Calculations on Ta at an Ir site in a-Ir45Ta55 (mean over sites) with PBEsol on r2SCAN geometries (remark: the same calculation in r2SCAN missed its lab check; a learned potential made the glass; some hops end in hardly any well; only 1 site gave a value; sites were chosen for an easy hop of the host's atom) yield an activation energy of the vacancy hop relative to Ir's own (barrier difference less binding) of -0.43 eV.